Calculated properties

r²SCAN run on AlCr₃ (#223), tin at the aluminum position, 1 in every 8 substituted finished: substitution energy = 1.50 eV
GGA-PBEsol run on Ge₂PdY (#12), nickel at the palladium position, 1 in every 8 substituted (remark: doubtful: the cells may differ in a second way, such as a distortion that only some of them made, so their differences needn't come from the stated change) finished: substitution energy = 0.19 eV
r²SCAN run on B₂CrMg₂MnY₄ (#139) finished: average volume per atom = 22.2 Å³ per atom
HSE06 run on In4PSb3 (R3m), neutral Sb interstitial, 32-atom cell (remark: doubtful: a label or description may not fit the structure that was computed) finished: near-Fermi-level density of states (DOS, window half-width ≈ 0.4 eV) = 0.095 states/eV per atom